DFT-r2SCAN run on (100) tetragonal Ge1 Li2 Ra1 Se4 surface [I4̄2m], 10.5 Å film finished: ionization potential = 5.9 eV
SCAN+rVV10 run on Li4Rh2AlGa [P-4m2] (remark: doubtful) finished: imaginary part of the refractive index at 589 nm = 3.859, real part of the complex refractive index at 193 nm = 1.155
DFT-r2SCAN run on NbPd6Zn [P4/mmm] finished: mean density of states in a window of roughly ±0.4 eV centred on EF = 0.435 states/eV per atom
DFT-r2SCAN run on V4NiGa [Cmmm], (100) surface, 3.9 Å film finished: average distance from each atom to its closest neighbor = 2.390 angstrom, distance between the top and bottom atomic planes of the slab = 2.316 angstrom, shortest interatomic distance = 2.358 angstrom
r²SCAN+SOC run on rhombohedral Ga2 N3 Ti5 [R3̄m], neutral titanium vacancy (site 2 of 3), 40-atom cell finished: mean density of states in a window of roughly ±0.4 eV centred on EF = 0.430 states/eV per atom
SevenNet-0 (machine-learned potential) run on triclinic ordered Ta₀.₅Nb₁.₅O₅ [P1], fluorine-on-oxygen substitution (site 2 of 10), 1 in 20 finished: ΔE_sub = -0.9 eV
DFT-PBEsol run on tetragonal Cu1 Ge2 Pt1 Sr1 [I4̄m2], silicon-on-germanium substitution, 1 in 10 finished: ΔE_sub = -0.3 eV
DFT-PBEsol run on Ga3AlAs4 [Pmm2] finished: lattice parameter along the a axis = 4.026 angstrom, cell length b = 8.053 angstrom, c-axis length = 5.677 angstrom
r²SCAN+D3(BJ) run on orthorhombic As1 S6 Sb3 [Pmc2₁], 2D slab, 2 layers finished: cleaving energy = 0.5 J m⁻²
DFT-HSE06 run on trigonal Mg1 S1 Se3 Zn3 [P3m1] finished: lattice parameter along the a axis = 4.019 angstrom, c-axis length = 13.22 angstrom, density = 4.394 g/cm3, average distance from each atom to its closest neighbor = 2.438 angstrom, shortest interatomic distance = 2.351 angstrom
PET-OMAD-S (machine-learned potential) run on hexagonal Bi1 Sb1 Zn1 Zr6 [P6̄] finished: average volume per atom = 22 Å3/atom
evGW0@r²SCAN run on trigonal ordered InTe₀.₅Se₀.₅ [P3̄m1], 2D slab, 2 layers finished: calculated band gap = 2.1 eV